1. orthorhombic VMo2 in Cmcm, #63, (010) face, slab thickness = 6.5 Å: DFT (PBEsol) surface energy 3.31 J/m²
2. tetragonal BaCa2Mg in P4/mmm, #123, (110) face, slab thickness = 8.3 Å: hybrid DFT (HSE06) (remark: doubtful: it includes the strain energy of another functional's geometry) surface energy 0.39 J/m²
3. Pt3GeBi5 in P31m, (10-10) surface, 22.7 Å film: hybrid DFT (HSE06) (remark: doubtful: it includes the strain energy of another functional's geometry) surface energy 0.64 J/m²
4. tetragonal MnAg3S4 in I-42m, #121, (100) face, slab thickness = 14.0 Å: DFT (PBEsol) surface energy 0.40 J/m²
5. tetragonal NbNi2Al5 in I4/mmm, #139, (100) face, slab thickness = 5.9 Å: DFT (PBEsol) surface energy 1.92 J/m²
6. tetragonal InGaAl2P4 in I-42m, #121, (100) face, slab thickness = 11.1 Å: MACE-MPA-0 (machine-learned potential) surface energy 1.01 J/m²
7. Hf2WTiC4 in R3m, (11-20) surface, 7.9 Å film: DFT (r2SCAN) surface energy 3.38 J/m²
8. U2Ru2Sn in P4/mbm, (100) surface, 3.7 Å film: PBEsol+SOC (remark: doubtful: it includes the strain energy of another functional's geometry) surface energy 1.91 J/m²
9. Nb4GaGe in P4/mcc, (101) surface, 6.0 Å film: PET-OMAD-S (machine-learned potential) surface energy 2.22 J/m²
10. orthorhombic UMoC2 in Pnma, #62, (100) face, slab thickness = 11.2 Å: MACE-MPA-0 (machine-learned potential) surface energy 3.10 J/m²
11. CoAgAl2 in P-3m1, (11-20) surface, 8.5 Å film: hybrid DFT (HSE06) (remark: doubtful: it includes the strain energy of another functional's geometry) surface energy 1.33 J/m²
12. tetragonal Li2HgSiSe4 in I-42m, #121, (100) face, slab thickness = 5.7 Å: DFT (PBEsol) surface energy 0.48 J/m²